Calculated properties

Q: What does HSE06@PBE give for the (010) surface of AgGaSeTe [Cc] (4.3 Å film)?
A: The calculated band gap is 2.86 eV.

Q: What does r2SCAN+rVV10 give for Sb8Te3Se2S7 [Pm] (remark: doubtful: it includes the strain energy of another functional's geometry)?
A: The E_form is -0.26 eV per atom.